Formula & Symmetry & Case & experimental value & Method & Remark & Result \\
\hline
α-quartz SiO2 & P3121 & (0001) surface, 12.7 Å film & SiO2 (quartz, P3121): mean surface energy 0.78 J/m² (powder) & MACE-MPA-0 (machine-learned potential) & - & surface formation energy 2.19 J m-2 \\
orthorhombic SiGeO4 & C2221 & - & - & DFT-PBEsol & - & ΔH_mix relative to SiO2 (P41212) and GeO2 (P41212) 13.58 meV per atom \\
trigonal Zn3SeTe2 & P3m1 & neutral Te_Se center, 24-atom simulation cell & - & DFT-r2SCAN & - & mean radial displacement of the defect's first coordination shell (positive outward) 0.117 Å; maximum host-atom displacement Δr_max 0.160 Å \\
ferroelectric lithium niobate & - & (11-20) slab, d_slab = 7.6 Å & - & DFT-r2SCAN & doubtful: it includes the strain energy of another functional's geometry & surface formation energy 1.30 J m-2 \\
Bi3SbTe6 & - & ultrathin sheet & - & HSE06@PBE & - & VBM depth below vacuum 5.36 eV \\
CoGa2O4 & Fd-3m & - & - & DFT-r2SCAN & - & maximum spin magnetic moment on a single atom 2.564 μB \\
MoNi & P4/mmm & (101) surface, 12.8 Å film & - & vdW-DF-cx & - & work function φ 4.72 eV \\
MgBeO2 & Cm & - & - & DFT-r2SCAN & - & calculated bandgap energy 5.03 eV \\
Ag3Zn & Pm-3m & neutral Zn-on-Ag antisite, 32-atom cell & - & DFT-PBEsol & - & average DOS within approximately ±0.4 eV of the Fermi level 0.279 states/eV per atom \\
monoclinic GaAlN2 (gallium aluminum nitride) & Cm & neutral V_N center (site 1 of 4), -3.6% equibiaxial strain in (100) ∥ {0001}_hex, supercell size: 32 atoms, pure elemental reservoirs & - & DFT-PBE & - & formation enthalpy 4.18 eV \\
rhombohedral Ge9Si & R3m & In_Ge center (site 4 of 9), 1 out of 36 & - & DFT-PBEsol & doubtful: it includes the strain energy of another functional's geometry & substitutional energy 0.79 eV \\
cubic Hg4Te3Se & P-43m & - & - & rSCAN & doubtful: it includes the strain energy of another functional's geometry & heat of formation -0.24 eV per atom \\